DFT results

ordered W0.5Mo0.5Te2 (No. 31); PET-OMat-S (machine-learned potential) (remark: doubtful: it includes the strain energy of another functional's geometry); heat of formation: -0.15 eV atom⁻¹
CrB (chromium monoboride) (No. 62); MS2 (remark: doubtful: it includes the strain energy of another functional's geometry); heat of formation: -0.33 eV atom⁻¹; vs lab value: CrB (orthorhombic, Cmcm): formation enthalpy -75.4 kJ/mol, or -0.391 eV/atom
beta-antimony telluride; SCAN (remark: doubtful: it includes the strain energy of another functional's geometry); heat of formation: -0.03 eV atom⁻¹; vs lab value: Sb2Te3 (rhombohedral, R-3m): formation enthalpy -56.5 kJ/mol (298 K)
CdHg2S3 (No. 44); RPBE; heat of formation: -0.55 eV atom⁻¹